Computed values

PBE predicts that the H₃C-Si(O)(O)-O-Si(O)(O)-NH₂ dimer configuration (ε = +0.5%) has a ΔE(strain + steric) of 1.26 eV per dimer and an electron removal energy of 3.82 eV.

r²SCAN gives Rb₃K₅Nb₈N₁₆ [No. 2] a volume of 18 A^3/atom.

the free ion's multiplets gives PaTe₃ [No. 11] a theoretical free-ion effective moment per f ion at 300 K of 2.5 μ_B.

PBEsol gives ⅔ H + ⅓ As on Si(111) a grafting energy of -0.155 eV per site.

r²SCAN gives Rh14Cu6Sn9 [C2/m] a volume of 15 A^3/atom.

r²SCAN predicts that MgZn [No. 227] (non-spin-polarized) has a ρ of 4.33 g/cm³, a cohesive energy of 1.55 eV atom⁻¹ and a N(E_F) of 0.307 per eV per atom.

PBEsol gives WS2: monolayer WS2 with 4 O added and 1 S removed, structure 3b74d7 an E_rel (start = 0) of -2.60 eV.

PBEsol gives InP on GaInAs2 at +2% strain, cation first a barrier strain magnitude of 1.92 %.